First-principles data

r2SCAN gives Ta3N (P6322) a formation energy of -0.7 eV/atom.
Meep, on r2SCAN+rVV10 predicts that SnSb2Te3 (P-3m1) has a wire-grid extinction ratio at 193 nm of 11.5 dB and a wire-grid transmittance at 193 nm of 24 %.
HSE06 gives Sr2LaNbO6 (P21/c) a calculated least direct gap of 4.93 eV.
r2SCAN gives In3Se2 (R-3m) a resistivity at 300 K of a square wire 8 nm wide in r2SCAN, with any correction for spin-orbit coupling of 71.4 μΩ cm, a Drude lifetime of the electrons at 300 K of 8.76 fs, a phonon-limited resistivity at 77 K by Ziman's formula in r2SCAN, with any correction for spin-orbit coupling of 8.97 μΩ cm, a plasma energy in r2SCAN of 3.62 eV, a rise of the phonon-limited resistivity with temperature at 300 K in r2SCAN, with any correction for spin-orbit coupling of 0.343 % per K and a ratio of the highest to the lowest resistivity by direction in r2SCAN, with any correction for spin-orbit coupling of 1.08.
r2SCAN predicts that distorted 1T-niobium ditelluride has a root-mean-square Fermi velocity of 3.63 10⁵ m/s, a plasma frequency along a of 1.22 eV, a plasma frequency along b of 3.14 eV, a plasma frequency along c of 1.60 eV and a mean plasma frequency within the layers in r2SCAN of 2.47 eV.
r2SCAN predicts that Th7Ni3 (P63mc) has a bulk modulus of 75 GPa.
HSE06, on the structure from r2SCAN+U, of the electrons alone, at long wavelengths predicts that GdCuO3 (R-3c) has a birefringence of 0.196 and a refractive index of 3.081.
r2SCAN gives Sr6ScAl(BO3)6(02-21) surface (R-3) a surface energy of 1.1 J/m2.
r2SCAN predicts that Au4Cd9 (I4/mmm) has a density of 10.56 g/cm³, an energy above competing phases of -1 meV/atom, a cohesive energy of 1.98 eV/atom and a states at Fermi level of 0.35 per eV per atom.
r2SCAN gives the (102) surface of Ag2ZnSiTe4 (I-4) a surface energy of 0.3 J/m2.
r2SCAN gives La2Ni2Zn (Immm) a formation energy of -0.3 eV/atom.
r2SCAN gives clinosafflorite (cobalt diarsenide) a calculated least direct gap of 0.30 eV. As measured, it has a band gap of 0.35 eV (thermal gap, approximate).
r2SCAN gives Co8Pt3 (C2/m) a shear modulus of 86 GPa and a Young's modulus of 227 GPa.
r2SCAN gives Cu2CdSiTe2S2 (Fmm2) an electronic permittivity by r2SCAN of 8.75.
r2SCAN+DMFT at 600 K with a fixed double counting, paramagnetic, with an assumed rate for phonons gives Fe3Al8 (C2/c) (remark: with mostly assumed scattering) a resistivity at 600 K by DMFT of 126 μΩ cm and a Seebeck coefficient at 600 K by DMFT of 8.3 μV/K.
r2SCAN predicts that PrNiAs (P63/mmc) has a resistivity at 300 K of 49 μΩ cm.
r2SCAN gives Sc3GeTe2 (R-3m) a mean ε2 of the transitions between bands from 800 to 2500 nm of 7.6, a mean absorption of a small sphere in water from 700 to 1350 nm of 5.0 μm² per μm³ and a mean absorption of a small sphere in water from 400 to 700 nm of 15.4 μm² per μm³.
r2SCAN gives Ti3Bi (Cmcm) a density of 7.78 g/cm³, an energy above competing phases of 38 meV/atom, a cohesive energy of 4.24 eV/atom and a states at Fermi level of 0.89 per eV per atom.
r2SCAN predicts that Pt3Tl (Pm-3m) has a formation energy of 0.0 eV/atom.
r2SCAN gives Y3CuAl3Si2 (P-62m) a magnetic moment of 0.0 μB/atom.
HSE06 with spin-orbit coupling gives Ag2CdSiTe4 (I-4) an overall share of the valence edge's spins on one axis in HSE06 of 51 %, a spin splitting at the conduction edge in HSE06 of 0.000 meV, a linear coefficient of the conduction edge's spin splitting in HSE06 of 0.04 eV Å, a share of Rashba's pattern in the conduction edge's spins in HSE06 of 0.00 %, a valley splitting of the valence edge in HSE06 of 0.000 meV and an excess of the least direct gap over the band gap with spin-orbit coupling in HSE06 of 0.00 eV.
r2SCAN predicts that Lu2In(21-30) surface (P63/mmc) has a surface energy of 1.1 J/m2.
r2SCAN predicts that hafnium monosulfide (HfS) (P4/nmm) has a shear modulus of 76 GPa and a Young's modulus of 191 GPa.
r2SCAN+U gives LuWO4 (P-1) a shear modulus of 67 GPa and a Young's modulus of 177 GPa.
strained cells' stresses (r2SCAN) predicts that α-bismuth triborate (C2) has a longitudinal modulus, as AMSET was given it of 94 GPa.
evGW0 gives MgTiN2 (R-3m) a calculated band gap of 1.5 eV.
strained cells' stresses (r2SCAN) gives β-NaFeO2-type lithium thioindate a longitudinal modulus, as AMSET was given it of 63 GPa.
r2SCAN gives BaTi(PO4)2 (C2/c) a calculated band gap of 3.2 eV. When BaTi(PO4)2 (phase not stated) is measured, the band gap is 3.8 eV (298 K).
r2SCANh gives CaBiTaO5 (Pbca) a magnetic moment of 0.0 μB/atom.
Boltzmann equation in r2SCAN predicts that TiSnO4 (P-421m) (temperature: 300) has a mean lattice thermal conductivity in r2SCAN at 300 K of 7.74 W/(m K), a lattice thermal conductivity in its worst direction at 300 K by the Boltzmann equation in r2SCAN of 7.32 W/(m K), a ratio of the best direction's lattice thermal conductivity to the worst's at 300 K by the Boltzmann equation in r2SCAN of 1.09, a mean width of the phonons, as a share of their frequency, at 300 K by the Boltzmann equation in r2SCAN of 3.42 % and a share of the lattice thermal conductivity that is tunnelling between modes at 300 K by the Boltzmann equation in r2SCAN of 8.93 %.
r2SCAN gives MoAl4 (Cmmm) a density of 3.87 g/cm³, an energy above competing phases of 422 meV/atom, a cohesive energy of 3.88 eV/atom and a states at Fermi level of 0.65 per eV per atom. Measurements on MoAl4 (Cm) find a density of 4.287 g/cm³ (X-ray).
AMSET without the carriers' screening of phonons (r2SCAN's bands fitted to HSE06's, with spin-orbit coupling) predicts that Mg2SnGeN4 (Pc) (temperature: 300, bands: hse06, carriers: electrons, doping: 19) has a mobility of electrons at 300 K by AMSET of 660 cm²/(V s), a mobility of electrons at 300 K by AMSET along the second-best axis of 661 cm²/(V s), a share of polar phonons in the pure crystal's scattering of electrons at 300 K of 64 %, a rate at which polar phonons scatter electrons in the pure crystal at 300 K of 7.1 per ps, a mobility with 10¹⁹ electrons per cm³ at 300 K by AMSET of 167 cm²/(V s) and a conductivity with 10¹⁹ electrons per cm³ at 300 K by AMSET of 267 S/cm.